First-principles data

According to diffusion Monte Carlo on cohesion (with LDA's fixed nodes, against r2SCAN+rVV10), Sc2Zr4O8Se2S (P-3m1) has a DMC correction to E_coh of -0.14 eV atom⁻¹.

According to diffusion Monte Carlo on cohesion (with LDA's fixed nodes, against r2SCAN+rVV10), wurtzite beryllia has a DMC correction to E_coh of -0.30 eV atom⁻¹.